Q: What does HSE give for cinnabar (HgS)?
A: The calculated electronic band gap is 2.01 eV.
Experimentally, HgS (P3221) has a band gap of 2.1 eV (cinnabar (alpha), direct).

Task: estimate the HSE06@PBE result for InGa2Sb2As (P3m1) (at 6 GPa).
Answer: calculated electronic band gap 0.91 eV

Q: What does GGA-PBE give for TaSiC2 (P3m1) (-1% biaxial strain in the (10-10) plane)?
A: The calculated electronic band gap is 0.00 eV.

Task: estimate the GGA-PBE result for a 2D sheet of S2 W1 (+1% biaxial strain in its plane).
Answer: calculated electronic band gap 0.00 eV